DFT results

Q: What does RPBE on rescaled rev-vdW-DF2 geometries give for O in place of one Si atom 2.6 Å below the Si-terminated MnP-type RhSi(011) surface (axes b < a < c, O relaxes off the site) (remark: the same calculation in rev-vdW-DF2 missed its lab check on pure metals)?
A: The E$_{sub}$ (O from H$_{2}$O(g) − H$_{2}$(g), Si to Si(s)) is 4.38 eV and the energy of the impurity at this site relative to the same kind of site 4.2 Å deep (negative means more stable here) is 0.28 eV.

Task: estimate the HSE06 on r2SCAN geometries result for a Zn atom (neighbours O at 1.92, 1.99 and 1.99 Å; H at 1.78 Å; nearest metal Zn at 2.83 Å; 1.78 Å from the defect) at interstitial H (charge 0; as H on metal; nearest metals Zn at 1.6 Å, Zn at 1.8 Å, In at 2.7 Å, Zn at 2.9 Å and Zn at 2.9 Å) in a-InZnO (In:Zn = 1:5) (remark: a learned potential made the glass; the structure isn't a minimum in HSE06; this form is never the stable one in HSE06).
Answer: site-projected s spin magnetisation (PAW sphere) -0.005 electrons, p spin population ρ$_{p}$ inside the atom's PAW sphere 0.013 electrons and n$_{d}$↑ − n$_{d}$↓ in the atom's PAW sphere 0.030 electrons

Task: estimate the RPBE//rev-vdW-DF2 result for the reaction Si3H8* → SiH3SiH2SiH2* + H* on Si-terminated tetragonal WSi2(112).
Answer: transition-state energy relative to the gas-phase reactant 0.70 eV

Q: What does ωB97M-V//ωB97X-D3(BJ) give for the gas-phase DEA reaction CF$_{3}$CH$_{2}$I + e⁻ → CF$_{3}$CHI⁻ + H (parent molecule: 1,1,1-trifluoro-2-iodoethane) (remark: not checked against measurements)?
A: The 0 K thermochemical limit for the reaction is 2.21 eV.

Q: What does HSE06-D3//r2SCAN+rVV10 give for SiHCl3 adsorbed on Ge(100)-(2×1), with one H on each dimer atom (coverage 0.78 per nm², intact) (remark: not checked against measurements)?
A: The adsorption energy, negative when adsorption is favourable is -0.47 eV.

Q: What does DFT-r2SCAN give for an In atom (neighbours O at 2.05, 2.07, 2.09 and 2.10 Å; nearest metal Zn at 3.12 Å; 2.29 Å from the defect) at an O vacancy (charge +2; the missing O was bonded to 2 In and 2 Zn; nearest metals Zn at 2.1 Å, In at 2.3 Å, In at 2.5 Å, Zn at 3.0 Å and Zn at 3.1 Å) in a-InZnO (In:Zn = 1:1) (remark: not checked against measurements; a learned potential made the glass; without the cell's charged background, about 0.2 eV higher per unit of positive charge; with the core hole its sign may differ)?
A: The initial-state In 1s core-level binding energy shift relative to the In average in the defect-free film is 0.33 eV and the change in the atom's initial-state In 1s binding energy on introducing the defect is 0.30 eV.

Task: estimate the detailed balance with unit sticking on rev-vdW-DF2 result for TiCpCl3 adsorbed on N/Ti-terminated TiN(100) (remark: this method missed its lab check on binding energies).
Answer: log10 of the desorption rate constant in s⁻¹ at 200 °C -2.6, log10 of the desorption rate constant in s⁻¹ at 300 °C 0.8 and log10 of the desorption rate constant in s⁻¹ at 400 °C 3.1

Q: What does r2SCAN+rVV10 give for monoclinic Hf$_{0.5}$Zr$_{0.5}$O$_{2}$, space group P21/c, with Ge substituted on 3.12% of the cation sublattice (σ = 0, single SQS configuration, Zr$_{16}$Hf$_{15}$GeO$_{64}$)?
A: The ε$_{r}$^S (static, mean) is 18.6, the minimum principal value of the static relative permittivity tensor at fixed strain is 15.4, the intermediate principal low-frequency dielectric constant at constant strain, ionic plus electronic is 19.2 and the largest eigenvalue of the static dielectric tensor at fixed strain is 21.2.

Task: estimate the ωB97M-V/SMD//B3LYP-D4 with 12 explicit outer waters result for aqueous [FeF2(OH)(H2O)3]⁻ (octahedral, quintet).
Answer: Σq_IAO(outer H2O) -0.33 e

Task: estimate the rev-vdW-DF2 result for *SiClOCH$_{3}$ → *SiOCH$_{3}$ + *Cl on NbSi$_{2}$(10$\bar{1}$2) (Si-terminated) (remark: not checked against measurements).
Answer: reaction energy with each species adsorbed separately -0.59 eV

Task: estimate the a mean-field microkinetic model on RPBE//rev-vdW-DF2 (worse than guessing on published processes) result for Mo deposition on an Mo(110) substrate by thermal ALD with sequential exposures to MoO$_{2}$F$_{2}$ and then HCHO (doses: 10 Pa for 2 s then 100 Pa for 10 s, with 5 s purges) (remark: this model missed its lab check; saturation is unsure, as dense layers rebuild the surface; no growth of Mo, with solid C favoured; that may be false, as this functional puts deposition too far uphill).
Answer: net growth per cycle (GPC) of Mo at 100 °C 0.00 atoms/nm², net growth per cycle (GPC) of Mo at 200 °C 0.00 atoms/nm² and net growth per cycle (GPC) of Mo at 300 °C 0.00 atoms/nm²

Task: estimate the PBE0-D3(BJ)//ωB97X-D3(BJ) result for the gas-phase ion-pair formation e⁻ + HfCpH2 → HfH2⁺ + Cp⁻ + e⁻ (remark: not checked against measurements).
Answer: 0 K thermochemical limit for the reaction 10.05 eV